bare cubic TaN(100), distorted, surface N atom (bonded to 4 Ta, and to Si of the adsorbate; 0.3 Å above the adsorbate-free surface's top heavy atom) beside reacted SiCl4 (split into Si (on N) and 4 × Cl (on Ta)), coverage 0.65 per nm² | r2SCAN+rVV10 (remark: the thin slab distorts; the surface is metastable, as it has a lower form; other products may be lower) | shortest N-Ta bond distance: 2.24 Å | largest bonded N–Ta distance: 2.25 Å | surface–adsorbate N–Si bond length: 1.85 Å